DFT results

Sn₂PtS₃Se₃ [P3m1, no. 156], I substituting for Se (site 1 of 3), 1 in 12 by GGA-PBEsol => theoretical gap between filled and empty levels 0.000 eV
CoPdNi₂ intermetallic [P3m1, no. 156] by MACE-MPA-0 (machine-learned potential) => bulk modulus 194 GPa
Hf₆PtIn₂ intermetallic [P-62m, no. 189], neutral antisite Pt on the In sublattice, 27-atom cell by GGA-PBEsol => density of states within about 0.4 eV of the Fermi level 0.955 states/eV per atom
Mg₄TiSiO₈ [C2/m, no. 12] by GGA-PBEsol => theoretical widest gap near the Fermi level 2.720 eV, theoretical gap between filled and empty levels 2.720 eV
nickel(II) telluride [R3m, no. 160] by r²SCAN => lattice constant a 10.47 Å, lattice constant c 3.622 Å
iron nickel telluride (Fe₂NiTe₂) [Ibam, no. 72], two-dimensional crystal, 2 layers by BEEF-vdW => work function 4.42 eV
HfPdAgAl [F-43m], (110) surface, 13.6 Å film by HSE (remark: doubtful: it includes the strain energy of another functional's geometry) => surface energy 1.43 J/m²
rubidium yttrium scandium sulfide (Rb₂YScS₄) [P-3m1, no. 164], (11-20) surface, 5.9 Å film by DFT-LDA (remark: doubtful: it includes the strain energy of another functional's geometry) => surface energy 0.79 J/m²
MgNi₆In₅ intermetallic [C2/m, no. 12] by GGA-PBEsol => formation energy -0.16 eV per atom
magnesium actinium oxide (MgAc₂O₄) [I4/mmm, no. 139], (100) surface, 7.9 Å film by GGA-PBEsol => electron affinity 1.55 eV
TaNb5Cd4 [Cmmm] by PET-MAD-S 1.6 (machine-learned potential) => bulk modulus 105 GPa
zirconium vanadium fluoride (ZrVF₆) [I4/mmm, no. 139], neutral antisite Zr on the vanadium sublattice, 32-atom cell by r²SCAN => net spin moment of the cell 1 μB, largest spin moment on one atom 2.642 μB
Y₂NiIn intermetallic [P4/mmm, no. 123] by GGA-PBEsol => bulk modulus 73 GPa
magnesium mercury telluride (MgHg₂Te₃) [Imm2, no. 44], (010) surface, 13.8 Å film by r²SCAN => surface energy 0.15 J/m²
Mg₂Zn₃Se₄Te [R3m, no. 160], neutral antisite Te on the Se sublattice (site 4 of 4), 40-atom cell by r²SCAN => mean outward shift of the defect site's first shell of neighbours 0.141 Å, largest shift of a host atom 0.150 Å
MgSiO3 post-perovskite [Cmcm], Se substituting for Mg, 16.7% Se by HSE => lattice constant a 2.621 Å, lattice constant b 9.625 Å, lattice constant c 7.501 Å, mean distance from the doped site to its 8 nearest neighbours 2.492 Å, change in volume per atom 16.98 %